SevenNet-l3i5 (machine-learned potential) run on Ti3Co5 (Im-3m, no. 229) finished: formation enthalpy = -0.37 eV atom⁻¹
DFT (PBE) run on TiTaPtZn (P4mm, no. 99) (remark: doubtful: it includes the strain energy of another functional's geometry) finished: formation enthalpy = -0.32 eV atom⁻¹
AM05 run on ThAu (Cmcm, no. 63) finished: formation enthalpy = -0.61 eV atom⁻¹
DFT-LDA run on HfNb3Si2C6 (P3m1, no. 156) (remark: doubtful: it includes the strain energy of another functional's geometry) finished: formation enthalpy = 0.01 eV atom⁻¹
DFT (PBE) run on Ba3CdF8 (Pm-3m) finished: formation enthalpy = -3.43 eV atom⁻¹
DFT (PBEsol) run on NbMoAl6 (Cmmm) finished: formation enthalpy = -0.35 eV atom⁻¹
MS2 run on IrPdGe (P-62m, no. 189) finished: formation enthalpy = -0.29 eV atom⁻¹
PBE+D3 run on Cd2Zn2S3Se (P3m1, no. 156) (remark: doubtful: it includes the strain energy of another functional's geometry) finished: formation enthalpy = -0.73 eV atom⁻¹
DFT (PBE) run on MnSnSb (Fddd, no. 70) finished: formation enthalpy = 0.04 eV atom⁻¹
DFT-LDA run on InNaO (P4/mmm, no. 123) (remark: doubtful: it includes the strain energy of another functional's geometry) finished: formation enthalpy = -1.10 eV atom⁻¹
DFT (PBE) run on In4BAs2Sb3 (R3m, no. 160) (remark: doubtful: it includes the strain energy of another functional's geometry) finished: formation enthalpy = 0.10 eV atom⁻¹
r2SCAN meta-GGA run on MgSc2S4 (Fd-3m), started as I41/amd finished: formation enthalpy = -2.07 eV atom⁻¹
MACE-MPA-0 (machine-learned potential) run on TiW2Al (Fm-3m, no. 225) finished: formation enthalpy = 0.16 eV atom⁻¹
DFT (PBE) run on Li2Ca2PAs (Pmm2, no. 25) finished: formation enthalpy = -0.91 eV atom⁻¹
PET-OMAD-S (machine-learned potential) run on ordered Hf0.5Ti0.5B (Pmn21, no. 31) finished: formation enthalpy = -0.82 eV atom⁻¹
DFT (PBEsol) run on Tl4PbTe3 (I4/mcm, no. 140) finished: formation enthalpy = -0.29 eV atom⁻¹